PBEsol ΔSCF on r²SCAN+rVV10 geometries run on a-SiO2 (4.1 F/nm²), C atom (bonded to 2 H, C and Si) of intact adsorbed (3-aminopropyl)triethoxysilane, coverage 0.69 per nm² (remark: not checked against measurements; one small patch, and a learned potential made the glass; the surface is metastable, as it has a lower form) finished: core-level C 1s binding-energy shift (relative to C bonded to 2 H, C and Si in gaseous APTES) = 0.33 eV
r²SCAN ΔSCF on r²SCAN+rVV10 geometries run on bare m-HfO2(-111) surface, C atom (in C2H6N; bonded to 3 H and N; one of 2 alike) of the adsorbed product of the step ZrCp(NMe2)3 → Zr(C5H5)(NMe2)2* + NMe2*, coverage 0.76 per nm² (remark: not checked against measurements; the product may have lower forms) finished: core-level C 1s binding-energy shift (relative to C bonded to 3 H and N in gaseous ZrCp(NMe2)3) = -0.51 eV, initial-state part of the C 1s shift (relative to C bonded to 3 H and N in gaseous ZrCp(NMe2)3) = 0.54 eV, final-state (screening) part of the C 1s shift (relative to C bonded to 3 H and N in gaseous ZrCp(NMe2)3) = -1.05 eV